Within PBEsol on r2SCAN geometries, vacancy-mediated migration of rhenium in zirconium disilicide (Cmcm, #63) (on Zr's site, paired with a vacancy of Zr, axes c < a < b) (remark: the same calculation in r2SCAN missed its lab check; an upper bound) is found to have a Q at fixed vacancy concentration of 3.86 eV.

Vacancy-mediated migration of gallium in nickel disilicide (Fm-3m, #225) (on Si's site, paired with a vacancy of Si) was studied in PBEsol on r2SCAN geometries (remark: the same calculation in r2SCAN missed its lab check; an upper bound), where its Q at fixed vacancy concentration equals 1.32 eV.

Within r²SCAN, vacancy-mediated migration of magnesium in Ni2Al3 (P-3m1, #164) (starting from Mg on Ni's site and a vacancy of Ni, whose lowest pair has Mg moved to Al's site) (remark: this method missed its lab check; an upper bound) is found to have a Q at fixed vacancy concentration of 1.93 eV.

Within r²SCAN, vacancy-mediated migration of nickel in titanium disilicide (Cmcm, #63) (on Si's site, paired with a vacancy of Si, axes a < c < b) (remark: this method missed its lab check) is found to have a Q at fixed vacancy concentration of 1.65 eV.

Vacancy-mediated migration of gallium in OsAl (Pm-3m, #221) (on Os's site, paired with a vacancy of Os) was studied in optB86b-vdW on r2SCAN geometries (remark: the same calculation in r2SCAN missed its lab check; an upper bound), where its Q at fixed vacancy concentration equals 2.71 eV.

Within RPBE on r2SCAN geometries, vacancy-mediated migration of platinum in dimolybdenum carbide (Pbcn, #60) (on Mo's site, paired with a vacancy of Mo, axes a < c < b) (remark: the same calculation in r2SCAN missed its lab check) is found to have a Q at fixed vacancy concentration of 2.26 eV.

Within optB86b-vdW on r2SCAN geometries, vacancy-mediated migration of cobalt in niobium disilicide (P6222, #180) (on Si's site, paired with a vacancy of Si) (remark: the same calculation in r2SCAN missed its lab check) is found to have a Q at fixed vacancy concentration of 0.50 eV.

Within PBEsol on r2SCAN geometries, vacancy-mediated migration of gold in iridium oxide (P42/mnm, #136) (on Ir's site, paired with a vacancy of Ir) (remark: the same calculation in r2SCAN missed its lab check; a structure wasn't relaxed in its final electronic state) is found to have a Q at fixed vacancy concentration of 4.29 eV.

Within PBEsol on r2SCAN geometries, vacancy-mediated migration of lithium in ruthenium monosilicide (Pm-3m, #221) (on Si's site, paired with a vacancy of Si) (remark: the same calculation in r2SCAN missed its lab check; may not be converged with the cell's size) is found to have a Q at fixed vacancy concentration of 2.65 eV.

K migration by the vacancy mechanism in IrSi (Pnma) (on Si's site, paired with a vacancy of Si, axes b < a < c) was studied in optB86b-vdW on r2SCAN geometries (remark: the same calculation in r2SCAN missed its lab check; the whole cell distorts, so it may depend on the cell's size; may not be converged with the cell's size; an upper bound), where its Q at fixed vacancy concentration equals 0.29 eV.

Vacancy-mediated migration of aluminum in niobium diboride (P6/mmm, #191) (on Nb's site, paired with a vacancy of Nb) was studied in r²SCAN (remark: this method missed its lab check; the ideal crystal is unstable in this method), where its Q at fixed vacancy concentration equals 5.08 eV.

Within r²SCAN, vacancy-mediated migration of yttrium in rhodium aluminide (Pm-3m, #221) (on Al's site, paired with a vacancy of Al) (remark: this method missed its lab check; an upper bound) is found to have a Q at fixed vacancy concentration of 1.92 eV.

Vacancy-mediated migration of osmium in molybdenum phosphide (P-6m2, #187) (on Mo's site, paired with a vacancy of Mo) was studied in RPBE on r2SCAN geometries (remark: the same calculation in r2SCAN missed its lab check; a structure wasn't relaxed in its final electronic state), where its Q at fixed vacancy concentration equals 3.58 eV.

Within PBEsol on r2SCAN geometries, vacancy-mediated migration of germanium in niobium carbide (Fm-3m, #225) (on Nb's site, paired with a vacancy of Nb) (remark: the same calculation in r2SCAN missed its lab check; the ideal crystal is unstable in this method) is found to have a Q at fixed vacancy concentration of 4.50 eV.

Within optB86b-vdW on r2SCAN geometries, vacancy-mediated migration of iridium in molybdenum disilicide (I4/mmm, #139) (on Mo's site, paired with a vacancy of Mo) (remark: the same calculation in r2SCAN missed its lab check; may not be converged with the cell's size; an upper bound) is found to have a Q at fixed vacancy concentration of 5.48 eV.

Vacancy-mediated migration of cadmium in ditantalum nitride (P-31m, #162) (on Ta's site, paired with a vacancy of Ta) was studied in PBEsol on r2SCAN geometries (remark: the same calculation in r2SCAN missed its lab check), where its Q at fixed vacancy concentration equals 3.56 eV.